With ωB97M-V/SMD//B3LYP-D4 with no outer waters, we obtain for the aqueous species AsO₃(C₂H₃O₂)²⁻ (tetrahedral, singlet, ligand bound by 1 carboxyl O; ligand, in any protonation state: acetate) a net atomic charge of arsenic from intrinsic atomic orbitals of 2.05 e, a summed intrinsic-atomic-orbital charge over the acetate ligand of -0.63 e and an average oxo ligand charge (IAO) of -1.14 e.

With ωB97M-V/SMD//B3LYP-D4 with no outer waters, we obtain for aqueous [As(C2H4NO2)2(OH)] (seesaw, singlet, ligand bound by 2 amine N and 1 carboxyl O; ligand, in any protonation state: glycinate) a net atomic charge of arsenic from intrinsic atomic orbitals of 1.31 e, a mean intrinsic atomic orbital charge per glycinate ligand of -0.41 e, an OH ligand charge (IAO) of -0.48 e and a partial charge on the most positive H atom from intrinsic atomic orbital analysis of 0.375 e.